* Pt₃NaO₄ (Pm-3n, cubic): r²SCAN net magnetic moment 0.00 μB per atom
* tetragonal YOCl (P4/nmm, tetragonal): vdW-DF3-opt2 theoretical band gap 4.98 eV
* Bi₂O₅Te (Cmc2₁, orthorhombic): r2SCAN+rVV10 formation energy -1.30 eV per atom
* CsTaB₂O₆ (R-3m, rhombohedral): HSE06 theoretical least direct gap 4.56 eV
* TlAs (P2₁/m, monoclinic): r²SCAN states at Fermi level 0.28 per eV per atom
* ZnYSiN₃ (Cc, monoclinic), temperature: 300: Boltzmann equation in PET-MAD, on a structure that the potential relaxed and DFT didn't share of the lattice thermal conductivity that is tunnelling between modes at 300 K by the Boltzmann equation in a learned potential 3 %, share of the heat-carrying phonons' scattering that is by four-phonon collisions at 300 K by the Boltzmann equation in a learned potential 4 %, free path beyond which half of the heat is carried at 300 K by the Boltzmann equation in a learned potential 71.2 nm
* RbH (Pm-3m, cubic): r²SCAN formation energy -0.22 eV per atom [expt.: RbH (Fm-3m): formation enthalpy -52.3 kJ/mol (single crystal, 298 K)]
* Ag₂CsPS₄ (C2, monoclinic): r2SCAN+rVV10 formation energy -0.58 eV per atom
* Pd₂NiTe₂ (Ibam, orthorhombic): r²SCAN least plasma energy over polarisations 3.46 eV, ratio of the second-greatest to the greatest of the three principal plasma energies 0.88
* NiCoSi₄ (P4/mmm, tetragonal): r²SCAN density 5.04 g/cm³, cohesive energy 5.10 eV/atom, states at Fermi level 0.17 per eV per atom
* WPdP8 (P-31c): PBEsol, harmonic lowest optical phonon at Γ (negative if imaginary) by PBEsol 124 cm⁻¹, highest phonon at Γ without the LO shift by PBEsol 441 cm⁻¹, lowest phonon among the waves that double the cell (negative if imaginary) by PBEsol 82 cm⁻¹, most imaginary phonon (negative, or 0 if there is none) by PBEsol 0 cm⁻¹, top of the phonon spectrum by PBEsol 441 cm⁻¹, mean phonon frequency by PBEsol 285 cm⁻¹
* InNi₂Tm₄Ge₄ (C2/m, monoclinic): r²SCAN density 9.55 g/cm³, energy above competing phases -20 meV/atom, states at Fermi level 0.28 per eV per atom